We ran r²SCAN+rVV10 on ruthenocene on clean Ru(0001) (non-dissociative adsorption, θ = 0.99 nm⁻²) (remark: partly dissociated, with a bond stretched by over 18%; at best metastable, as a reacted form is lower in r2SCAN+rVV10) and found that its q_ads (Bader, net) is -0.57 e and its change in surface work function due to the adsorbate is -1.75 eV.